DFT results

When GeSc2Se2Te2 (I-4m2) is calculated with LDA, the formation energy is -1.0 eV per atom. We ran r2SCAN on MoReTe4 (P-6m2, no. 187) and found that its net magnetic moment is 0.2 μB per atom. We ran PBEsol on CdHgSTe (P4/mmm) (at 3 GPa) and found that its volume is 23 Å³ per atom. We ran r2SCAN on W3MoO8 (P-6m2, no. 187) and found that its mean electron effective mass is 0.63 electron masses. When LaIn3 (Pm-3m) is calculated with PBE, the bulk modulus is 50 GPa. We ran MACE-MPA-0 (machine-learned potential) on Te6O11Br2 (Cmcm, no. 63) (shear strain of +3% between the [001] and [010] directions) and found that its energy relative to the unstrained cell is 0.450 meV/atom and its shear stress is 0.272 GPa. We ran PBE on Li3FeN2 (Ibam, no. 72) and found that its formation energy is -0.4 eV per atom. When SnCO4 (I-4, no. 82) (-2.4% isotropic strain within the (001) plane) is calculated with PET-OMAD-S (machine-learned potential), the volume is 12 Å³ per atom. When GaB5N3P3 (Amm2) is calculated with rVV10, the density of states within about 0.4 eV of the Fermi level is 0.313 states/eV per atom. We ran r2SCAN on NbWAl10 (R-3, no. 148) ([0001] axis strained uniaxially by +1%) and found that its volume is 16 Å³ per atom. We ran r2SCAN on an ultrathin sheet of NbS2 and found that its work function is 6.2 eV. We ran PBE on SnGeSi4As8 (Pm, no. 6) and found that its density of states within about 0.4 eV of the Fermi level is 0.267 states/eV per atom. We ran PBE on TiAg3 (Pm-3m, no. 221) and found that its volume is 18 Å³ per atom. When CdHgZnS3 (P3m1, no. 156) is calculated with PBE+D3(BJ), the calculated band gap is 0.7 eV. We ran r2SCAN+rVV10 on Sc2Sb2Se3Te3 (Cm, no. 8) and found that its calculated smallest direct gap is 0.991 eV. When RuNi3Si8 (C2/m) is calculated with PBEsol, the density of states within about 0.4 eV of the Fermi level is 0.220 states/eV per atom.